At the DFT (r2SCAN) level, a C interstitial in Pd-Pt compound PdPt5 (space group C2/m) shows a C binding energy (one added atom) of -1.36 eV and a volume change on inserting one C atom of 11.3 Å^3.